First-principles data

At the MACE-MPA-0+D3(BJ) (machine-learned potential) level, a free-standing 2D crystal of SnGeSSe3 (No. 11) (2-layer) shows an energy of cleavage of 0.41 J/m2. According to SevenNet-l3i5 (machine-learned potential), V_Sc[0] (site 2 of 2) in Sc2S (No. 186) (supercell of 24 atoms, under scandium-rich conditions) has an energy of formation of 2.19 eV. According to PET-OMat-S (machine-learned potential), HfMn2Pt9 (P4/mmm) has a formation energy of -0.62 eV per atom. According to PBEsol, Ca_Mg (site 1 of 2) in Pt12WMg3 (No. 123) (site fraction 1/6) has a density of states N(E) averaged over approximately EF ± 0.4 eV of 0.673 states/eV per atom. According to HSE06, Ca_Ta (7-fold site) in Ta3B4 (No. 71) (site fraction 1/15) has a density of states N(E) averaged over approximately EF ± 0.4 eV of 0.189 states/eV per atom. According to PET-OMat-S (machine-learned potential), Co3MoNb3 (No. 183) has a bulk elastic modulus of 194 GPa. According to HSE06, Ta substituting for Ir in IrMoO5 (Amm2) (1 in 4) (remark: doubtful: the cells may differ in a second way, such as a distortion that only some of them made, so their differences needn't come from the stated change) has a density of states N(E) averaged over approximately EF ± 0.4 eV of 0.177 states/eV per atom. At the PBEsol level, Nb2MnIn (P4/mmm) shows a calculated Eg of 0.00 eV. According to PET-OMat-S (machine-learned potential), AgNi2Co2Nb (No. 44) has a volume of 12.8 Å³/atom. According to PET-OMat-S (machine-learned potential), FeInCu2Se4 (No. 121) has a volume of 23.3 Å³/atom. According to r2SCAN, the (001) facet of CuNi4Se8 (No. 216) (thickness t = 4.9 Å) has an electron work function of 5.47 eV. At the PBEsol level, a neutral Ag vacancy in Ba2AgAuAs2 (P-6m2) (24-atom cell) shows a density of states N(E) averaged over approximately EF ± 0.4 eV of 0.226 states/eV per atom. At the HSE06+D3 level, a free-standing 2D crystal of Sn2TiS6 (No. 148) (2-layer) (remark: doubtful: the cells may differ in a second way, such as a distortion that only some of them made, so their differences needn't come from the stated change) shows a calculated minimum vertical band gap of 1.554 eV. According to PBEsol, the (110) facet of SnCoFeTi (No. 216) (thickness t = 4.2 Å) has a surface energy per unit area of 1.85 J/m2. According to LAK, V_In[0] (site 3 of 5) in GaIn5P5As (No. 156) (supercell size: 48 atoms) has a calculated widest gap in the density of states around EF of 0.783 eV and a calculated E_gap (HOMO-LUMO) of 0.000 eV. At the r2SCAN level, Ar_i[0] in CaCu5-type Pt5Sr (supercell size: 36 atoms) shows a largest displacement of a host atom of 0.501 angstrom.